| compound | space group | system | functional | remark | result |
|---|---|---|---|---|---|
| HfCuKS3 (130) | Cmcm, no. 63 | - | r²SCAN | - | surface energy 0.43 J/m2 |
| AlGaSb2 | R3m, no. 160 | - | r2SCAN+rVV10 | - | lattice thermal conductivity in its best direction at 300 K by the Boltzmann equation in r2SCAN 41.18 W/(m K) |
| BeCdTe2 (114) | I-42d, no. 122 | - | r²SCAN | - | surface energy 0.47 J/m2 |
| AcBi | Fm-3m | temperature: 300, mass of: Bi, mass: 121.8 | Boltzmann equation in r2SCAN, with Bi's mass set to 121.8 | without scattering by electrons; metallic, and in good metals electrons carry most of the heat; the lattice part leaves out scattering by electrons, so may be too high | lattice thermal conductivity along c at 300 K by the Boltzmann equation in r2SCAN, with one element's mass changed 10.18 W/(m K) |